At the rev-vdW-DF2 level, As incorporated on the S sublattice (next to 1 Nb and 2 Ta) in TaNb2WS8 [Pmm2] (1 in 16) shows a density of states within about 0.4 eV of the Fermi energy of 0.578 states/eV per atom.
At the LDA level, Hg substituting for Ag in Ag3AsO4 [P-43n] (1 in 12) shows a density of states within about 0.4 eV of the Fermi energy of 0.069 states/eV per atom.